{"formula": "PdPtAgGa", "sg": "I4/mmm, No. 139", "xc": "r2SCAN", "N(E) within ~0.2 eV of E_F [states/eV per atom]": 0.259}
{"formula": "TiPdNiGa", "sg": "F-43m", "case": "on the lattice of TiPdNiAl", "xc": "HSE06", "N(E) within ~0.2 eV of E_F [states/eV per atom]": 0.530, "near-E_F spin polarization [%]": 10.36, "maximum atom-resolved spin moment [μ_B]": 0.245}
{"formula": "ordered PbGe0.25Sn0.75", "sg": "Cmm2, No. 35", "xc": "r2SCAN", "N(E) within ~0.2 eV of E_F [states/eV per atom]": 0.168}
{"formula": "TaTi3CN3", "sg": "P3m1, No. 156", "case": "fixed TaW3CN3 cell", "xc": "optB86b-vdW", "N(E) within ~0.2 eV of E_F [states/eV per atom]": 0.627, "near-E_F spin polarization [%]": 23.49, "maximum atom-resolved spin moment [μ_B]": 0.314}
{"formula": "BaRh2Sn", "sg": "R-3m, No. 166", "xc": "r2SCAN", "N(E) within ~0.2 eV of E_F [states/eV per atom]": 0.686, "⟨v_F⟩ [10⁵ m/s]": 4.215, "Drude plasma energy ħω_p averaged over directions [eV]": 4.321, "ħω_p,ab [eV]": 5.207, "unscreened plasma frequency along c [eV]": 1.334, "ρ × λ (directional average) [10⁻¹⁶ Ω m²]": 14.05}
{"formula": "ordered In0.8Ga0.2As0.2Sb0.8", "sg": "R3m, No. 160", "xc": "revTPSS", "N(E) within ~0.2 eV of E_F [states/eV per atom]": 0.045}
{"formula": "CuAu2InSb2", "sg": "P-4m2, No. 115", "case": "fixed AgAu2InSb2 cell", "xc": "r²SCAN-L", "N(E) within ~0.2 eV of E_F [states/eV per atom]": 0.383}
{"formula": "TaCuAl4", "sg": "P4/mmm, No. 123", "xc": "r2SCAN", "N(E) within ~0.2 eV of E_F [states/eV per atom]": 0.472, "Drude plasma energy ħω_p averaged over directions [eV]": 4.934, "ħω_p,ab [eV]": 4.937, "unscreened plasma frequency along c [eV]": 4.930, "ρ × λ (directional average) [10⁻¹⁶ Ω m²]": 12.31, "ab-plane ρ × λ [10⁻¹⁶ Ω m²]": 12.13}
{"formula": "Sb", "sg": "I4/mmm, No. 139", "xc": "PBEsol+D3", "N(E) within ~0.2 eV of E_F [states/eV per atom]": 0.672, "⟨v_F⟩ [10⁵ m/s]": 13.99}
{"formula": "RuNiCuAl3", "sg": "Amm2, No. 38", "xc": "PBEsol", "N(E) within ~0.2 eV of E_F [states/eV per atom]": 0.526, "Hill shear modulus [GPa]": 68.53, "modulus of elasticity (Hill average) [GPa]": 178.9, "Drude plasma energy ħω_p averaged over directions [eV]": 4.400, "ρ × λ (directional average) [10⁻¹⁶ Ω m²]": 10.96, "Voigt-Reuss-Hill Poisson ratio ν_VRH": 0.305}
{"formula": "CaOs2As2", "sg": "I4/mmm", "xc": "HSE06", "N(E) within ~0.2 eV of E_F [states/eV per atom]": 0.222}
{"formula": "Mg2Sc3Cu", "sg": "P4/mmm, No. 123", "xc": "LDA", "N(E) within ~0.2 eV of E_F [states/eV per atom]": 1.072}